DFT results

* rhombohedral CoPt2NiSi2 in R3m, (0001) in-plane biaxial strain of +1.5%: DFT (PBEsol) (remark: without LO-TO splitting) maximum zone-center phonon frequency (no LO-TO splitting) 375 cm-1
* trigonal Y2ZrIr3 in P-3m1: PET-OMat-S (machine-learned potential) (remark: without LO-TO splitting) maximum zone-center phonon frequency (no LO-TO splitting) 194 cm-1
* TaNbMoNi in F-43m: MACE-MPA-0 (machine-learned potential) (remark: without LO-TO splitting) maximum zone-center phonon frequency (no LO-TO splitting) 191 cm-1
* monoclinic K5CuO4 in C2/m: DFT (PBEsol) (remark: without LO-TO splitting) maximum zone-center phonon frequency (no LO-TO splitting) 485 cm-1